Calculated properties

r2SCAN gives La₄O₃N (space group Cmmm) a La-5d N(EF) per eV per La atom of 0.56, a La-4f N(EF) per eV per La atom of 0.14, an O-2p N(EF) per eV per O atom of 0.043 and a N-2p N(EF) per eV per N atom of 0.051.
r2SCAN predicts that L12 TiZn3 (space group Pm-3m) (remark: metallic, and in good metals electrons carry most of the heat) has a bulk modulus divided by modulus of rigidity of 2.50, a longitudinal elastic wave velocity (vl) of 4.97 km s⁻¹, a transverse sound velocity of 2.54 km s⁻¹, an average speed of sound of 2.85 km s⁻¹, a characteristic Debye temperature Θ of 347 K and a lower limit of lattice thermal conductivity of 0.94 W/(m K).
r²SCAN+rVV10 gives Tl₃OBr (space group P6₃/mmc) an avg. Bader vol. (Tl) of 28.1 Å³, an avg. Bader vol. (O) of 13.2 Å³ and an avg. Bader vol. (Br) of 35.1 Å³.
r²SCAN+rVV10 predicts that WSe₆AtCl₆ (space group P-1) has a conduction-band effective mass of 3.40 m_0.
r2SCAN gives Sc₈Ge₃BiTe₄ (space group R-3m) a Fermi-level density of states g(EF) in the presence of SOC of 0.22 per eV per atom.
r2SCAN predicts that ZrIr4Sn6 (space group I-42m) has an E_f of -0.3 eV per atom.
r²SCAN+rVV10 gives CdRb₂P₂Se₆ (space group P2₁/c) a 4p-projected electron count per Rb site in the occupied bands of 6.0, a normalized first moment of the occupied Rb 4p projected density of states about the VBM of -10.50 eV, a 4d-projected electron count per Cd site in the occupied bands of 10, a normalized first moment of the occupied Cd 4d projected density of states about the VBM of -7.99 eV, a 3p-projected electron count per P site in the occupied bands of 3.0 and a 4p-projected electron count per Se site in the occupied bands of 4.7.
r2SCAN predicts that GaV₂Ta (space group P4/mmm) has a maximum spin moment within an atomic sphere of 1.80 μB.
r²SCAN+rVV10 shifted to the HSE06 gap predicts that NdSm3S6 (space group P21/m) has a n∞ of 2.52, an optical permittivity ε_opt of 6.37, a 589 nm refractive index of 2.72, a long-wavelength refractive-index anisotropy of 0.029, a birefringence Δn at 589 nm of 0.040 and a direct-transition absorption onset at α = 1 × 10⁴ cm⁻¹ of 2.39 eV.
r²SCAN+rVV10 predicts that Ba₈AsP₃I₄ (space group R-3m) has a 5p-projected electron count per Ba site in the occupied bands of 6.0, a normalized first moment of the occupied Ba 5p projected density of states about the VBM of -12.78 eV, a 4s-projected electron count per As site in the occupied bands of 1.8, a normalized first moment of the occupied As 4s projected density of states about the VBM of -8.24 eV, a 4p-projected electron count per As site in the occupied bands of 5.0 and a normalized first moment of the occupied As 4p projected density of states about the VBM of -0.28 eV.
r2SCAN predicts that Cu₂Rh₂La₃Ge₄ (space group Immm) has an E_f of -0.8 eV per atom.
r²SCAN shifted to the HSE06 gap+SOC predicts that Tl2PbBe2F8 (space group R-3m) has an ordinary index no at 589 nm (E ⊥ c) of 1.82 and a refractive index along the c axis at 589 nm of 1.79.
r²SCAN shifted to the HSE06 gap gives Np₃PaRb₂O₁₂ (space group P1) a principal refractive index at 589 nm (37° from b) of 1.95, a n (λ = 589 nm, E at 28° to a) of 1.96 and a refractive index at 589 nm at 14° to the c axis of 1.98.
r2SCAN predicts that Ga₆Pd₇Mg₄ (space group Im-3m) has a reflectance dip wavelength of 400 nm and a dip reflectance of 53 %.
HSE06 gives Tl2Cu2Zr3S8 (space group C2/m) a calculated minimum direct band gap of 1.74 eV, a calculated band gap in the presence of spin-orbit coupling of 1.64 eV and a calculated SOC-corrected minimum direct gap of 1.73 eV.
r2SCAN predicts that Zn₃Rh₂NiMg₃ (space group P-62m) has a shear modulus μ of 35.9 GPa, a Young's modulus (Y) of 96.8 GPa, a Poisson ratio (ν) of 0.35, a mass density of 6.65 g cm⁻³, a bulk modulus (K) of 103 GPa and an AU of 0.22.